First-principles data

Calculations on Fe₆ScGe₆ in P6/mmm with r²SCAN (remark: metallic, and in good metals electrons carry most of the heat) yield a bulk over shear modulus of 1.54, a longitudinal sound speed of 5.75 km/s, a transverse sound speed of 3.39 km/s, a mean sound speed of 3.76 km/s, a Debye temperature of 466 K and a minimum lattice thermal conductivity of 1.2 W/(m K).
Calculations on AuPtCa in Imma with r²SCAN yield a nearest neighbours (Au–Au) of 2.75 Å, a nearest neighbours (Pt–Au) of 2.75 Å and a nearest neighbours (Ca–Pt) of 3.20 Å.
Calculations on V3RhAu in I4mm with r²SCAN yield an energy of formation of -0.22 eV/atom.
With r2SCAN+rVV10, we obtain for C13H13N3OS in P21 an electrons per atom (filled shells, N 2p) of 3.3, a band centre from the valence band top (filled shells, N 2p) of -5.80 eV, an electrons per atom (filled shells, S 3p) of 4.4 and a band centre from the valence band top (filled shells, S 3p) of -1.39 eV.
With r²SCAN, we obtain for W₂YCsO₈ in P3̄m1 a volume of 21.5 Å³/atom.
With r²SCAN, we obtain for Sn₂Ir₃Ge₂ in C2/m an interband ε2 (0.5 eV) of 64, an interband ε2 (0.75 eV) of 42, an interband ε2 (1 eV) of 29, an interband ε2 (1.25 eV) of 24, an interband ε2 (1.5 eV) of 21 and an interband ε2 (2 eV) of 15.
With r²SCAN, we obtain for Sn₃Pd₅Ba in Cmcm a plasma frequency of 3.13 eV, a rms Fermi velocity of 4.57 ×10⁵ m/s, a resistivity times mean free path of 24.5 ×10⁻¹⁶ Ω m², a lowest plasma frequency of 2.70 eV, a highest plasma frequency of 3.73 eV and a resistivity times mean free path along best axis of 18.4 ×10⁻¹⁶ Ω m².
With r²SCAN, we obtain for SnAlCu₆ in P6̄m2 a states at the Fermi level per eV per atom of its element (Cu 3d) of 0.099, a states at the Fermi level per eV per atom of its element (Al 3p) of 0.49, a states at the Fermi level per eV per atom of its element (Sn 5s) of 0.082 and a states at the Fermi level per eV per atom of its element (Sn 5p) of 0.42.
With r2SCAN+rVV10, we obtain for C₄H₆AgF₆N₂Sb in P2₁/c an electrons per atom (filled shells, C 2p) of 2.7, a band centre from the valence band top (filled shells, C 2p) of -5.08 eV, an electrons per atom (filled shells, N 2p) of 3.7, a band centre from the valence band top (filled shells, N 2p) of -3.96 eV, an electrons per atom (filled shells, H 1s) of 0.6 and a band centre from the valence band top (filled shells, H 1s) of -5.25 eV.
With r2SCAN+rVV10, we obtain for CrAlSe₃ in Cmc2₁ an electron mass (along c) of 0.62 m_e, an electron mass (along b) of 1.1 m_e and an electron mass (along a) of 1.3 m_e.
With r²SCAN, we obtain for Mg3RuRh2In3 in P-62m a field gradient Vzz (Mg) of -0.75 ×10²¹ V/m², a field gradient's asymmetry (Mg) of 0.23, a quadrupole coupling size (Mg) of 3.61 MHz, a highest NQR line (Mg) of 1.07 MHz, a field gradient Vzz (Ru) of -4.94 ×10²¹ V/m² and a field gradient's asymmetry (Ru) of 0.00.
Calculations on In₅RhPa in P4/mmm with r²SCAN yield a nearest neighbours (Rh–In) of 2.76 Å, a nearest neighbours (In–In) of 2.94 Å and a nearest neighbours (Pa–In) of 3.24 Å.